DFT results

MACE-MPA-0 (machine-learned potential) gives Ga4AlAs5 (I-4) (+1.5% biaxial strain in the (001) plane) an atomic volume of 24 A^3/atom.

r2SCAN predicts that YAg2Pb2 (I4/mmm) has an atomic volume of 25 A^3/atom.

HSE06 gives CsBiS₂ (#160) an atomic volume of 31 A^3/atom.

MACE-MPA-0 (machine-learned potential) gives K2AgCl (Cmcm) an atomic volume of 35 A^3/atom.